Calculated properties

Q: What does r2SCAN give for Sc$_{2}$MgZn (P4/mmm)?
A: The unscreened plasma frequency is 3.05 eV, the root-mean-square Fermi velocity is 2.72 ×10⁵ m/s, the ρλ is 16.3 ×10⁻¹⁶ Ω m², the min. plasma freq. is 2.97 eV, the max. plasma freq. is 3.22 eV and the ρ × λ (best axis) is 15.4 ×10⁻¹⁶ Ω m².

Q: What does r2SCAN give for DyNi2Ge2 (I4/mmm, #139)?
A: The Dy 5d PDOS per atom integrated over occupied states is 2.2, the centre of gravity of the occupied Dy 5d states with respect to the Fermi energy is -2.84 eV, the Ni 3d PDOS per atom integrated over occupied states is 8.9, the centre of gravity of the occupied Ni 3d states with respect to the Fermi energy is -2.09 eV, the Ge 4s PDOS per atom integrated over occupied states is 1.4 and the centre of gravity of the occupied Ge 4s states with respect to the Fermi energy is -9.43 eV.

Q: What does r²SCAN+rVV10 give for Cs$_{2}$CuCdBr$_{5}$ (Cmc2$_{1}$)?
A: The V$_{zz}$(Cu) is 3.48 ×10²¹ V/m², the η of the EFG at Cu is 0.56, the magnitude of the Cu quadrupole coupling constant is 18.5 MHz, the highest zero-field quadrupole resonance frequency of the Cu nuclei is 9.72 MHz, the V$_{zz}$(Cd) is -6.48 ×10²¹ V/m² and the η of the EFG at Cd is 0.57.

Q: What does r2SCAN give for CeIrSiH (P4/nmm)?
A: The magnetization M is 0.00 Bohr magnetons per atom.

Task: estimate the r²SCAN shifted to the HSE06 gap result for In$_{2}$USnO$_{8}$ (Cmmm).
Answer: refractive index n along [100] at λ = 589 nm 2.12, refractive index n along [010] at λ = 589 nm 2.00 and index of refraction along c at a wavelength of 589 nm 2.18

Task: estimate the r2SCAN result for La$_{2}$Cu$_{3}$Zn$_{4}$Al (P$\bar{4}$m2).
Answer: La 5d partial density of states at the Fermi level per eV per La atom 1.42, La 4f partial density of states at the Fermi level per eV per La atom 0.13, Cu 3d partial density of states at the Fermi level per eV per Cu atom 0.11, Zn 3d partial density of states at the Fermi level per eV per Zn atom 0.012 and Al 3p partial density of states at the Fermi level per eV per Al atom 0.73

Task: estimate the r2SCAN result for HfNb$_{2}$Mo (Immm).
Answer: Im ε$_{inter}$ at ħω = 3 eV 19 and Im ε$_{inter}$ at ħω = 5 eV 15

Q: What does r²SCAN+rVV10 give for NaI$_{2}$ (C2/c)?
A: The I 5p partial density of states at the Fermi level per eV per I atom is 0.22.

Q: What does r2SCAN give for Hf$_{3}$TiC$_{2}$Sb$_{2}$ (P3m1)?
A: The DOS at the Fermi level is 0.49 per eV per atom.

Task: estimate the r2SCAN result for U2CoC2H (Immm).
Answer: spectral position of the reflectivity minimum 560 nm and reflectivity at the bottom of the spectral dip 43 %

Q: What does r2SCAN give for La3Ni3Ge (C2/m)?
A: The La 5d PDOS per atom integrated over occupied states is 2.3, the centre of gravity of the occupied La 5d states with respect to the Fermi energy is -1.98 eV, the La 4f PDOS per atom integrated over occupied states is 0.2, the centre of gravity of the occupied La 4f states with respect to the Fermi energy is -1.53 eV, the Ni 3d PDOS per atom integrated over occupied states is 8.9 and the centre of gravity of the occupied Ni 3d states with respect to the Fermi energy is -1.80 eV.

Q: What does r2SCAN give for FeCuAl$_{2}$ (P4/mmm)?
A: The Fe 3d PDOS per atom integrated over occupied states is 7.1, the centre of gravity of the occupied Fe 3d states with respect to the Fermi energy is -1.76 eV, the Cu 3d PDOS per atom integrated over occupied states is 9.7, the centre of gravity of the occupied Cu 3d states with respect to the Fermi energy is -4.13 eV, the Al 3p PDOS per atom integrated over occupied states is 2.4 and the centre of gravity of the occupied Al 3p states with respect to the Fermi energy is -4.30 eV.